Calculated properties

compound  symmetry  system  theory  remark  result
ZrSiO4  I41/amd  Mg on Si's site  DD-RSH-CAM  this charge state isn't settled  d<sub>NN</sub>(Mg–O) at q = +4 1.90 Å; Mg dopant offset from the lattice site at q = +4 2.17 Å; d<sub>NN</sub>(Mg–O) at q = +3 1.82 Å; Mg dopant offset from the lattice site at q = +3 1.97 Å; d<sub>NN</sub>(Mg–O) at q = +2 1.82 Å; Mg dopant offset from the lattice site at q = +2 1.73 Å
β-gallium oxide  -  Ga-site Mg, on the 4i site with 6 O neighbours at a mean 2.00 Å  DFT-r2SCAN  -  d<sub>NN</sub>(Mg–O) at q = +1 1.98 Å; Mg dopant offset from the lattice site at q = +1 0.11 Å
alpha-Al2O3  R-3c  Mg on Al's site  DD-RSH-CAM  this charge state isn't settled  d<sub>NN</sub>(Mg–O) at q = +3 1.81 Å; Mg dopant offset from the lattice site at q = +3 0.62 Å